Simulation summary

| formula | space group | case | measured | method | remark | result |
|---|---|---|---|---|---|---|
| Hf₂N₂Zr | C2/m | - | - | HSE06 | - | density of states within about 0.4 eV of the Fermi level 0.261 states/eV per atom |
| NbPd | Pmma | - | - | PBEsol | - | volume 15.8 Å³/atom |
| As2O3 | P31c | at 10 GPa | As2O3 (phase not stated) at ambient pressure: band gap = 4.0 eV (approximate value) | HSE06 | - | theoretical band gap 3.45 eV |
| AgPt₃ | Pmmm | - | - | LDA | - | formation energy 0.04 eV/atom |
| Ba₃P₂Se₈ | R3̄m | - | - | WC | - | theoretical smallest direct gap 0.442 eV |
| AlF₆Ni | R3̄ | - | - | HSE06 | - | net magnetic moment 0.38 μB/atom |
| L10 MnPd | - | -1.5% [110] uniaxial strain | - | HSE06 | - | theoretical band gap 0.00 eV |
| BW | Cmcm | in the unit cell of CrB | - | LDA | - | density of states within about 0.2 eV of the Fermi level 0.289 states/eV per atom; mean Fermi velocity 8.696 10⁵ m/s |
| Hf₄N₃O | Cmmm | - | - | HSE06 | - | density of states within about 0.2 eV of the Fermi level 0.281 states/eV per atom |
| AuTa | Cmme | under 5 GPa | - | HSE06 | - | theoretical band gap 0.00 eV |
| CuScSe₂ | P4/mmm | - | - | PBEsol | - | volume 18.7 Å³/atom |
| Ba₃Ca | Fm3̄m | - | - | AM05 | doubtful | mean Fermi velocity 1.996 10⁵ m/s |
| Si2STe3 | Cm | - | - | r2SCAN+rVV10 | - | hole mass (harmonic mean over directions) 1.285 m_e |
| CaCu₂SSe₃Sn | Cm | - | - | PET-OMat-S (machine-learned potential) | without LO-TO splitting | highest zone-center phonon frequency 307 cm-1 |
| Rh2AgCu3 | P4/mmm | - | - | HSE06 | doubtful | formation energy 0.08 eV/atom |
| GeLuNi₄ | F4̄3m | - | - | r2SCAN | - | formation energy -0.31 eV/atom |